## one Sc atom on a free-standing trigonal-prismatic (1H) WS2 monolayer missing one S atom from its upper face
HSE06+rVV10 on r2SCAN+rVV10 geometries results
remark: not checked against measurements
activation energy for passing through the sheet from above, starting from the landing site: 6.23 eV
penetration barrier from below, relative to the landing site: 3.76 eV

## BPSG with an atomic ratio B:P:Si = 3:2:14 (modeled as Si28B6P4O75), one N2 molecule
rev-vdW-DF2 on r2SCAN+rVV10 geometries results
remark: not checked against measurements; the glass is a bond-switching model
median over 5 cells of the minimum solution energy (relative to the free gas, negative if bound): -0.20 eV